{"compound": "IrBiSe", "space_group": "P2₁3, No. 198", "method": "r2SCAN", "remark": "signs depend on the cell's orientation", "ions' part of the Pockels coefficient (r41) [pm/V]": 0.15}
{"compound": "CdAl4As4S", "space_group": "R3m", "method": "r2SCAN", "remark": "signs depend on the cell's orientation", "ions' part of the Pockels coefficient (r33) [pm/V]": -0.57, "ions' part of the Pockels coefficient (r22) [pm/V]": 0.34, "ions' part of the Pockels coefficient (r51) [pm/V]": 0.06, "ions' part of the Pockels coefficient (r13) [pm/V]": 0.20}
{"compound": "AlGaZnTe₄", "space_group": "I4̄, No. 82", "method": "r2SCAN and r2SCAN+rVV10", "remark": "signs depend on the cell's orientation", "ions' part of the Pockels coefficient (r41) [pm/V]": -0.26, "ions' part of the Pockels coefficient (r63) [pm/V]": -0.06, "ions' part of the Pockels coefficient (r51) [pm/V]": 0.27, "ions' part of the Pockels coefficient (r13) [pm/V]": 0.12}
{"compound": "orthorhombic SnMgN₂", "method": "r2SCAN", "remark": "signs depend on the cell's orientation", "ions' part of the Pockels coefficient (r33) [pm/V]": 1.84, "ions' part of the Pockels coefficient (r23) [pm/V]": -0.86, "ions' part of the Pockels coefficient (r42) [pm/V]": -0.59, "ions' part of the Pockels coefficient (r13) [pm/V]": -0.79, "ions' part of the Pockels coefficient (r51) [pm/V]": -0.62}
{"compound": "phase III KNO₃", "method": "r2SCAN", "remark": "signs depend on the cell's orientation", "ions' part of the Pockels coefficient (r22) [pm/V]": -0.51, "ions' part of the Pockels coefficient (r13) [pm/V]": 0.33, "ions' part of the Pockels coefficient (r33) [pm/V]": 0.23, "ions' part of the Pockels coefficient (r51) [pm/V]": -0.50}
{"compound": "SrHfGe2O7", "space_group": "C2", "method": "r2SCAN", "remark": "signs depend on the cell's orientation", "ions' part of the Pockels coefficient (r43) [pm/V]": -1.89, "ions' part of the Pockels coefficient (r32) [pm/V]": -1.52, "ions' part of the Pockels coefficient (r41) [pm/V]": 1.23, "ions' part of the Pockels coefficient (r52) [pm/V]": 0.60, "ions' part of the Pockels coefficient (r61) [pm/V]": 0.57, "ions' part of the Pockels coefficient (r22) [pm/V]": -0.51}
{"compound": "SrGe4O9", "space_group": "P321", "method": "r2SCAN", "remark": "signs depend on the cell's orientation", "ions' part of the Pockels coefficient (r41) [pm/V]": 0.46, "ions' part of the Pockels coefficient (r11) [pm/V]": 0.29}
{"compound": "Bi₄Pd₄Zr₃", "space_group": "I4̄2m, No. 121", "method": "r2SCAN", "remark": "signs depend on the cell's orientation", "ions' part of the Pockels coefficient (r41) [pm/V]": -0.49, "ions' part of the Pockels coefficient (r63) [pm/V]": -0.55}
{"compound": "IrPS", "space_group": "P2₁3, No. 198", "method": "r2SCAN", "remark": "signs depend on the cell's orientation", "ions' part of the Pockels coefficient (r41) [pm/V]": -0.05}
{"compound": "α-LiIO₃", "method": "r2SCAN", "remark": "signs depend on the cell's orientation", "ions' part of the Pockels coefficient (r33) [pm/V]": 4.86, "ions' part of the Pockels coefficient (r51) [pm/V]": 2.75, "ions' part of the Pockels coefficient (r13) [pm/V]": 2.81, "ions' part of the Pockels coefficient (r41) [pm/V]": -0.82}
{"compound": "BiSr₄PO", "space_group": "I4mm, No. 107", "method": "r2SCAN and r2SCAN+rVV10", "remark": "signs depend on the cell's orientation", "ions' part of the Pockels coefficient (r13) [pm/V]": 1.57, "ions' part of the Pockels coefficient (r33) [pm/V]": -0.47, "ions' part of the Pockels coefficient (r51) [pm/V]": 0.77}
{"compound": "GaZnON", "space_group": "Pmc2₁, No. 26", "method": "r2SCAN", "remark": "signs depend on the cell's orientation", "ions' part of the Pockels coefficient (r13) [pm/V]": 1.16, "ions' part of the Pockels coefficient (r51) [pm/V]": 0.37, "ions' part of the Pockels coefficient (r33) [pm/V]": 0.51, "ions' part of the Pockels coefficient (r23) [pm/V]": 0.44, "ions' part of the Pockels coefficient (r42) [pm/V]": 0.11}
{"compound": "SnV4O12", "space_group": "C2", "method": "r2SCAN", "remark": "signs depend on the cell's orientation", "ions' part of the Pockels coefficient (r22) [pm/V]": 0.95, "ions' part of the Pockels coefficient (r43) [pm/V]": 1.82, "ions' part of the Pockels coefficient (r32) [pm/V]": 1.17, "ions' part of the Pockels coefficient (r61) [pm/V]": 0.69, "ions' part of the Pockels coefficient (r63) [pm/V]": -1.08, "ions' part of the Pockels coefficient (r12) [pm/V]": 0.09}
{"compound": "ordered ZnSnAs₀.₅P₁.₅", "space_group": "C2, No. 5", "method": "r2SCAN", "remark": "signs depend on the cell's orientation", "ions' part of the Pockels coefficient (r12) [pm/V]": 0.59, "ions' part of the Pockels coefficient (r61) [pm/V]": 0.64, "ions' part of the Pockels coefficient (r32) [pm/V]": -0.46, "ions' part of the Pockels coefficient (r43) [pm/V]": -0.43, "ions' part of the Pockels coefficient (r41) [pm/V]": -0.32, "ions' part of the Pockels coefficient (r52) [pm/V]": -0.39}
{"compound": "pseudo-orthorhombic Al₂CaSi₂O₈", "method": "r2SCAN", "remark": "signs depend on the cell's orientation", "ions' part of the Pockels coefficient (r32) [pm/V]": -0.42, "ions' part of the Pockels coefficient (r61) [pm/V]": 0.27, "ions' part of the Pockels coefficient (r22) [pm/V]": 0.26, "ions' part of the Pockels coefficient (r43) [pm/V]": -0.10, "ions' part of the Pockels coefficient (r52) [pm/V]": -0.14, "ions' part of the Pockels coefficient (r63) [pm/V]": -0.10}
{"compound": "BeZn₃Se₄", "space_group": "P4̄3m, No. 215", "method": "r2SCAN", "remark": "signs depend on the cell's orientation", "ions' part of the Pockels coefficient (r41) [pm/V]": -0.08}
{"compound": "ordered Mg₀.₂Cd₀.₈Se", "space_group": "R3m, No. 160", "method": "r2SCAN and r2SCAN+rVV10", "remark": "signs depend on the cell's orientation", "ions' part of the Pockels coefficient (r33) [pm/V]": 0.34, "ions' part of the Pockels coefficient (r22) [pm/V]": -0.56, "ions' part of the Pockels coefficient (r13) [pm/V]": -0.48, "ions' part of the Pockels coefficient (r51) [pm/V]": -0.40}
{"compound": "MoSeS", "space_group": "P6̄m2, No. 187", "method": "r2SCAN and r2SCAN+rVV10", "remark": "signs depend on the cell's orientation", "ions' part of the Pockels coefficient (r22) [pm/V]": 0.00}
{"compound": "Al₂O₃", "space_group": "Pna2₁, No. 33", "method": "r2SCAN", "remark": "signs depend on the cell's orientation", "ions' part of the Pockels coefficient (r33) [pm/V]": 0.25, "ions' part of the Pockels coefficient (r23) [pm/V]": 0.24, "ions' part of the Pockels coefficient (r13) [pm/V]": -0.07, "ions' part of the Pockels coefficient (r51) [pm/V]": 0.06, "ions' part of the Pockels coefficient (r42) [pm/V]": 0.05}
{"compound": "InAgGeSe₄", "space_group": "I4̄, No. 82", "method": "r2SCAN and r2SCAN+rVV10", "remark": "signs depend on the cell's orientation", "ions' part of the Pockels coefficient (r41) [pm/V]": 2.76, "ions' part of the Pockels coefficient (r63) [pm/V]": 0.32, "ions' part of the Pockels coefficient (r51) [pm/V]": 0.09, "ions' part of the Pockels coefficient (r13) [pm/V]": 0.41}
{"compound": "chalcopyrite ZnSnP2", "space_group": "I-42d", "method": "r2SCAN", "remark": "signs depend on the cell's orientation", "ions' part of the Pockels coefficient (r63) [pm/V]": 0.46, "ions' part of the Pockels coefficient (r41) [pm/V]": 0.53}
{"compound": "NdKSiS₄", "space_group": "P2₁, No. 4", "method": "r2SCAN and r2SCAN+rVV10", "remark": "signs depend on the cell's orientation", "ions' part of the Pockels coefficient (r22) [pm/V]": -0.64, "ions' part of the Pockels coefficient (r32) [pm/V]": 0.71, "ions' part of the Pockels coefficient (r12) [pm/V]": 0.78, "ions' part of the Pockels coefficient (r52) [pm/V]": -0.61, "ions' part of the Pockels coefficient (r43) [pm/V]": 0.08, "ions' part of the Pockels coefficient (r61) [pm/V]": -0.05}
{"compound": "ordered Mg₀.₅Zn₀.₅Se", "space_group": "Cm, No. 8", "method": "r2SCAN and r2SCAN+rVV10", "remark": "signs depend on the cell's orientation", "ions' part of the Pockels coefficient (r11) [pm/V]": 0.08, "ions' part of the Pockels coefficient (r23) [pm/V]": 0.06, "ions' part of the Pockels coefficient (r42) [pm/V]": -0.18, "ions' part of the Pockels coefficient (r31) [pm/V]": -0.09, "ions' part of the Pockels coefficient (r53) [pm/V]": -0.09, "ions' part of the Pockels coefficient (r21) [pm/V]": 0.04}
{"compound": "PtGeSe", "space_group": "Pca2₁, No. 29", "method": "r2SCAN", "remark": "signs depend on the cell's orientation", "ions' part of the Pockels coefficient (r23) [pm/V]": -0.74, "ions' part of the Pockels coefficient (r33) [pm/V]": 0.51, "ions' part of the Pockels coefficient (r51) [pm/V]": 0.05, "ions' part of the Pockels coefficient (r13) [pm/V]": -0.16, "ions' part of the Pockels coefficient (r42) [pm/V]": -0.04}
{"compound": "Ga₂Na₂GeS₆", "space_group": "Fdd2, No. 43", "method": "r2SCAN", "remark": "signs depend on the cell's orientation", "ions' part of the Pockels coefficient (r51) [pm/V]": -0.28, "ions' part of the Pockels coefficient (r13) [pm/V]": 0.31, "ions' part of the Pockels coefficient (r23) [pm/V]": -0.16, "ions' part of the Pockels coefficient (r42) [pm/V]": -0.29, "ions' part of the Pockels coefficient (r33) [pm/V]": 0.61}
{"compound": "Al₃CuSe₅", "space_group": "P1, No. 1", "method": "r2SCAN", "remark": "signs depend on the cell's orientation", "ions' part of the Pockels coefficient (r31) [pm/V]": -0.38, "ions' part of the Pockels coefficient (r21) [pm/V]": 0.41, "ions' part of the Pockels coefficient (r53) [pm/V]": -0.34, "ions' part of the Pockels coefficient (r41) [pm/V]": 0.26, "ions' part of the Pockels coefficient (r62) [pm/V]": 0.33, "ions' part of the Pockels coefficient (r63) [pm/V]": 0.21}
{"compound": "CuY₃SiS₇", "space_group": "P6₃, No. 173", "method": "r2SCAN", "remark": "signs depend on the cell's orientation", "ions' part of the Pockels coefficient (r33) [pm/V]": -0.90, "ions' part of the Pockels coefficient (r13) [pm/V]": 0.90, "ions' part of the Pockels coefficient (r51) [pm/V]": 0.10, "ions' part of the Pockels coefficient (r41) [pm/V]": -0.02}
{"compound": "KBePO4", "space_group": "Pna21", "method": "r2SCAN", "remark": "signs depend on the cell's orientation", "ions' part of the Pockels coefficient (r42) [pm/V]": -0.43, "ions' part of the Pockels coefficient (r23) [pm/V]": -0.39, "ions' part of the Pockels coefficient (r13) [pm/V]": 0.50, "ions' part of the Pockels coefficient (r33) [pm/V]": 0.08, "ions' part of the Pockels coefficient (r51) [pm/V]": 0.11}
{"compound": "monoclinic Ti₃Bi₄O₁₂", "method": "r2SCAN", "remark": "signs depend on the cell's orientation", "ions' part of the Pockels coefficient (r33) [pm/V]": -13.2, "ions' part of the Pockels coefficient (r23) [pm/V]": -8.34, "ions' part of the Pockels coefficient (r13) [pm/V]": -4.45, "ions' part of the Pockels coefficient (r42) [pm/V]": -3.55, "ions' part of the Pockels coefficient (r51) [pm/V]": 3.36, "ions' part of the Pockels coefficient (r62) [pm/V]": 2.03}
{"compound": "Be₂RbF₅", "space_group": "C2, No. 5", "method": "r2SCAN", "remark": "signs depend on the cell's orientation", "ions' part of the Pockels coefficient (r43) [pm/V]": 0.43, "ions' part of the Pockels coefficient (r32) [pm/V]": 0.24, "ions' part of the Pockels coefficient (r63) [pm/V]": -0.24, "ions' part of the Pockels coefficient (r52) [pm/V]": -0.18, "ions' part of the Pockels coefficient (r12) [pm/V]": -0.06, "ions' part of the Pockels coefficient (r41) [pm/V]": -0.11}
{"compound": "PO2F", "space_group": "P212121", "method": "r2SCAN and r2SCAN+rVV10", "remark": "signs depend on the cell's orientation", "ions' part of the Pockels coefficient (r41) [pm/V]": 0.41, "ions' part of the Pockels coefficient (r63) [pm/V]": 0.40, "ions' part of the Pockels coefficient (r52) [pm/V]": 0.35}
{"compound": "Ti₂La₂O₇", "space_group": "Cmc2₁, No. 36", "method": "r2SCAN", "remark": "signs depend on the cell's orientation", "ions' part of the Pockels coefficient (r33) [pm/V]": -15.2, "ions' part of the Pockels coefficient (r51) [pm/V]": -15.1, "ions' part of the Pockels coefficient (r13) [pm/V]": -10.9, "ions' part of the Pockels coefficient (r23) [pm/V]": -3.78, "ions' part of the Pockels coefficient (r42) [pm/V]": 2.21}